Simulation summary

Task: estimate the DFT (r2SCAN) result for CrIrAl2 in Fm-3m.
Answer: Cr magnetic moment 3.08 μB

Q: What does DFT (r2SCAN) give for LaMgNiIn3 in Pmma?
A: The electric field gradient (EFG) Vzz at lanthanum nuclei is 5.11 ×10²¹ V/m², the ηQ(La) is 0.73, the La quadrupolar coupling magnitude is 25.4 MHz, the highest NQR transition frequency for La is 5.14 MHz, the electric field gradient (EFG) Vzz at magnesium nuclei is -2.09 ×10²¹ V/m² and the ηQ(Mg) is 0.00.

Task: estimate the r2SCAN+rVV10 result for C14H28N2O6 in P-1.
Answer: VB1–VB2 splitting 0.03 eV

Task: estimate the r2SCAN+rVV10 result for CsMg4SbP2 in P4/mmm.
Answer: me* (DOS) 0.36 mₑ, effective conduction band density of states (300 K) 5.4e+18 cm^-3, energy separation to the next conduction band 0.96 eV, effective hole mass 2.1 mₑ, density of states effective mass of holes 4.8 mₑ and NV (300 K) 2.7e+20 cm^-3

Task: estimate the DFT (r2SCAN) result for Zr9Co2P4 in P4/mbm.
Answer: elastic modulus c11 262 GPa, elastic modulus c12 62.8 GPa, elastic modulus c13 103 GPa, elastic modulus c33 222 GPa, elastic modulus c44 104 GPa and elastic modulus c66 75.3 GPa

Task: estimate the hybrid DFT (HSE06) result for NaSrAuSe2 in P2/c.
Answer: calculated Eg (direct) 3.33 eV, calculated E_gap with SO coupling 2.84 eV and calculated Eg^dir (with SOC) 3.18 eV

Q: What does r2SCAN+U+rVV10 give for Cs3MnBr7 in P4/mbm?
A: The ⟨q_Bader⟩(Cs) is 0.86 e, the ⟨q_Bader⟩(Mn) is 1.44 e and the ⟨q_Bader⟩(Br) is -0.57 e.

Task: estimate the r2SCAN+rVV10 result for AsP in P2/m.
Answer: arsenic 4s occupation number per atom 1.7, As 4s-band center vs. EF (occupied states) -10.75 eV, arsenic 4p occupation number per atom 3.2, As 4p-band center vs. EF (occupied states) -3.92 eV, phosphorus 3p occupation number per atom 3.3 and P 3p-band center vs. EF (occupied states) -4.11 eV